DFT results

## YZnAsO (space group R-3m)
BLYP results
hole effective mass (harmonic mean over directions): 0.322 mₑ